First-principles data

compound, space group, case, theory, remark, result, experiment
Ba2SiO2S2(0 1 0) surface, P2_1/m, 6.1 Å slab, HSE, -, specific surface energy 0.38 J m-2, -
ordered CrSeCl0.5I0.5, Pmm2, "Br_I defect, substitution level 1/4", HSEsol, -, calculated max. energy gap near E_F 0.909 eV; calculated E_LUMO − E_HOMO 0.909 eV; total spin magnetic moment of the cell 24 μ_B; largest atomic spin magnetic moment 3.142 μ_B, -
Si4CGe3(1 0 0) surface, I-42m, 5.2 Å slab, PET-OMat-S (machine-learned potential), -, specific surface energy 1.09 J m-2, -
RbKAgP, P2_1/m, "V_P× defect, supercell of 32 atoms", HSE, -, calculated max. energy gap near E_F 1.252 eV; calculated E_LUMO − E_HOMO 0.000 eV, -
ordered Si0.5Ge0.5(0 1 0) surface, Cm, 5.9-Å-thick slab passivated with hydrogen, r²SCAN, -, valence band maximum below the vacuum level 4.84 eV, -
ZrNb5N6, P-6m2, "V_Zr× defect, supercell of 48 atoms", HSEsol, -, N(E) within ~0.4 eV of E_F 0.186 states/eV per atom, -
silicon diselenide, P-4m2, "nanosheet, layer count 2", LDA+SOC, -, m_h* (harmonic average over directions) 0.506 m_0, -
ordered Ta0.5Nb1.5C, Pmn2_1, "V_C× defect (next to 4 Nb and 2 Ta), 24-atom host supercell, chemical potentials taken from the elemental phases", GGA-PBEsol, -, defect formation energy 3.17 eV, -
MgSnO2, Aem2, "Cu_i× defect, supercell of 32 atoms", DFT-LDA, -, calculated max. energy gap near E_F 0.792 eV; calculated E_LUMO − E_HOMO 0.000 eV, -
SnPt2O6, C2/m, "nanosheet, layer count 2", r2SCAN+D3(BJ)-ATM, -, cleavage energy E_cl 0.36 J m-2, -
SnGa2O4, Ama2, "He_i× defect, 42-atom host supercell, chemical potentials taken from the elemental phases", r²SCAN, -, defect formation energy 0.30 eV, -
Mn4GeS8(0 0 1) surface, F-43m, 13.9 Å slab, DFT-LDA, -, net magnetization 1.12 μ_B/atom, -
Cd5ZnS6, R3, "neutral Cd vacancy (site 3 of 3), 24-atom cell, from the pure elements", PET-OMat-S (machine-learned potential), -, defect formation energy 3.93 eV, -
magnesium oxide, Ibam, "P_O defect (site 2 of 3), substitution level 1/24", CAM-B3LYP, doubtful, calculated max. energy gap near E_F 4.787 eV, undoped MgO (Fm-3m): band gap = 8.0 eV (probably optical gap)
calcium nickel nitride, P4_2/mmc, -, DFT-LDA, -, N(E) within ~0.4 eV of E_F 0.478 states/eV per atom, -
ZrPt5Zn4(1 1 0) surface, P4/mmm, 6.1 Å slab, GGA-PBEsol, -, specific surface energy 1.76 J m-2, -